First-principles data

## Ti8Co3Cu5 [P4mm]
SevenNet-0 (machine-learned potential) results
volume: 14.1 Å³/atom

## RbMgAuTe2 [I-4m2], on the lattice of RbMgAgTe2
PBEsol results
computed smallest direct gap: 0.855 eV